Calculated properties

We ran DFT-r2SCAN on a neutral Zr-on-Hf antisite defect (Zr_Hf) (site 3 of 3) in Hf5ZrRu6 (Cmmm, #65) (supercell size: 36 atoms, reference: pure elements) and found that its defect formation energy is 0.28 eV.
We ran r²SCAN+SOC on neutral interstitial Al (Al_i) in GaAl6P2As5 (Imm2, #44) (supercell size: 28 atoms, reference: pure elements) (remark: doubtful: it includes the strain energy of another functional's geometry) and found that its defect formation energy is 3.39 eV.
We ran DFT-HSE06 on a neutral Te-on-Fe antisite defect (Te_Fe) in half-Heusler TiFeTe (supercell size: 48 atoms, reference: pure elements) and found that its defect formation energy is 6.64 eV.
When a neutral Pd-on-Nb antisite defect (Pd_Nb) in Nb4Pd5 (I4/mmm, #139) (in the palladium-rich limit, using a cell of 27 atoms) is calculated with DFT-PBEsol, the defect formation energy is -0.86 eV.
When a neutral Co-on-Mo antisite defect (Co_Mo) in Mo2CoNi (I4/mmm, #139) (supercell size: 32 atoms, reference: pure elements) is calculated with MACE-MPA-0 (machine-learned potential), the defect formation energy is 0.22 eV.
When neutral interstitial Te (Te_i) in Sb6SSe3Te5 (P1, #1) (supercell size: 30 atoms, reference: pure elements) is calculated with TM (remark: doubtful: it includes the strain energy of another functional's geometry), the defect formation energy is 1.15 eV.
We ran DFT (LDA) on a neutral H interstitial in PtNi3Zn4 (Pmmm) (32-atom cell, from the pure elements) (remark: doubtful: it includes the strain energy of another functional's geometry) and found that its defect formation energy is -0.14 eV.
When a neutral vanadium vacancy (Vac_V) in VNi2Al (P4/mmm, #123) (supercell size: 32 atoms, reference: pure elements) is calculated with DFT-HSE06 (remark: doubtful: it includes the strain energy of another functional's geometry), the defect formation energy is 2.24 eV.
We ran DFT-HSE06 on a neutral S vacancy in Mg3Cd3STe5 (P3m1) (48-atom cell, from the pure elements) (remark: doubtful: it includes the strain energy of another functional's geometry) and found that its defect formation energy is 2.84 eV.
When neutral interstitial Ba (Ba_i) in Ba2Ga3Al (Fmmm, #69) (supercell size: 24 atoms, reference: pure elements) is calculated with r²SCAN+SOC (remark: doubtful: it includes the strain energy of another functional's geometry), the defect formation energy is 1.87 eV.
When a neutral Ni vacancy (V_Ni) in Sr3NiAg (P-1, #2) (supercell size: 30 atoms, reference: pure elements) is calculated with DFT-HSE06 (remark: doubtful: it includes the strain energy of another functional's geometry), the defect formation energy is 0.24 eV.
We ran r²SCAN+D3(BJ)+SOC on neutral interstitial Ba (Ba_i) in BaMg8Al4 (I4/mmm, #139) (supercell size: 52 atoms, reference: pure elements) (remark: doubtful: it includes the strain energy of another functional's geometry) and found that its defect formation energy is 2.77 eV.
When a neutral S vacancy (next to 2 Cd and 4 Sn) in Cd4SnS5 (I4/mmm) (50-atom cell, from the pure elements) is calculated with DFT-r2SCAN, the defect formation energy is 1.54 eV.
When a neutral Al vacancy (V_Al) (next to 8 Al, 2 Rh and 2 Ti) in TiRh2Al8 (Immm, #71) (supercell size: 33 atoms, reference: pure elements) is calculated with PET-MAD-S 1.6 (machine-learned potential), the defect formation energy is 1.44 eV.
When a neutral Al vacancy (V_Al) (next to 10 Mg) in BaMg9Al3 (P-1, #2) (supercell size: 26 atoms, reference: pure elements) is calculated with PET-OMAD-S (machine-learned potential), the defect formation energy is 0.69 eV.
We ran SG4 on a neutral S vacancy (V_S) (next to 2 Mo and 1 W) in WMoSTe3 (Pm, #6) (supercell size: 24 atoms, reference: pure elements) (remark: doubtful: it includes the strain energy of another functional's geometry) and found that its defect formation energy is 3.77 eV.
When a neutral C vacancy (V_C) (next to 1 Mo and 3 Ti) in TiMo2SiC4 (P3m1, #156) (supercell size: 32 atoms, reference: pure elements) is calculated with r²SCAN+D3(BJ)-ATM (remark: doubtful: the cell, or its vacuum, may be too small for this result), the defect formation energy is 1.28 eV.
When a neutral Ge vacancy in LaGaGe (P3m1) (24-atom cell, from the pure elements) is calculated with DFT-HSE06 (remark: doubtful: it includes the strain energy of another functional's geometry), the defect formation energy is 1.74 eV.
When neutral interstitial Se (Se_i) in ZnInGaSe3Te (P1, #1) (supercell size: 35 atoms, reference: pure elements) is calculated with DFT-r2SCAN, the defect formation energy is 1.33 eV.
When a neutral W vacancy (V_W) (site 2 of 3) in NbW3S3Se5 (Cm, #8) (supercell size: 24 atoms, reference: pure elements) is calculated with PET-MAD-S 1.6 (machine-learned potential) (remark: doubtful: it includes the strain energy of another functional's geometry), the defect formation energy is 3.97 eV.
We ran DFT-HSE06 on a neutral V vacancy (site 1 of 2) in MgV2HfO6 (R3) (40-atom cell, from the pure elements) (remark: doubtful: it includes the strain energy of another functional's geometry) and found that its defect formation energy is 4.64 eV.
When a neutral Fe vacancy (V_Fe) in FeOBr (P2/c, #13) (supercell size: 24 atoms, reference: pure elements) is calculated with r²SCAN+rVV10 (remark: doubtful: it includes the strain energy of another functional's geometry), the defect formation energy is 5.28 eV.
When a neutral Sc vacancy (V_Sc) (next to 1 B and 5 Cl) in Sc4BBrCl4 (C2/m, #12) (supercell size: 30 atoms, reference: pure elements) is calculated with BEEF-vdW (remark: doubtful: it includes the strain energy of another functional's geometry), the defect formation energy is 1.50 eV.
When a neutral In vacancy (V_In) (site 4 of 5) in In5Ga3As8 (Pm, #6) (supercell size: 32 atoms, reference: pure elements) is calculated with DFT-HSE06 (remark: doubtful: it includes the strain energy of another functional's geometry), the defect formation energy is 4.13 eV.
When a neutral Si vacancy (next to 2 Hf, 4 Pt and 2 Si) in HfMoPt4Si6 (Pm) (24-atom cell, from the pure elements) is calculated with OFR2 (remark: doubtful: it includes the strain energy of another functional's geometry), the defect formation energy is 2.09 eV.
When neutral interstitial In (In_i) in In3AlAs4 (P-4m2, #115) (supercell size: 32 atoms, reference: pure elements) is calculated with DFT-HSE06 (remark: doubtful: it includes the strain energy of another functional's geometry), the defect formation energy is 3.75 eV.
When a neutral O vacancy (3-fold site) in MgC2O4 (P21/c) (28-atom cell, from the pure elements) is calculated with MACE-MPA-0 (machine-learned potential), the defect formation energy is 5.16 eV.
When neutral interstitial O (O_i) in α-cristobalite GeO2 (P41212, #92) (in the oxygen-rich limit, using a cell of 24 atoms) is calculated with DFT (LDA) (remark: doubtful: it includes the strain energy of another functional's geometry), the defect formation energy is 1.02 eV.
We ran MACE-MPA-0 (machine-learned potential) on a neutral Ru vacancy (next to 6 Al, 6 Ru and 2 Ta) in TaRu6Al5 (Cmmm) (36-atom cell, from the pure elements) and found that its defect formation energy is 1.93 eV.
We ran PET-OMat-S (machine-learned potential) on a neutral Al interstitial in SrPtCuAl5 (Imm2) (32-atom cell, from the pure elements) and found that its defect formation energy is 1.74 eV.
We ran DFT-PBEsol on a neutral Pt-on-Pd antisite (site 7 of 7) in Pt3Pd13 (Amm2) (32-atom cell, Pt-rich) and found that its defect formation energy is -0.07 eV.
When a neutral Ca vacancy (V_Ca) (11-fold site) in Ca6NiAs2 (P-62m, #189) (supercell size: 27 atoms, reference: pure elements) is calculated with MACE-MPA-0 (machine-learned potential), the defect formation energy is 0.94 eV.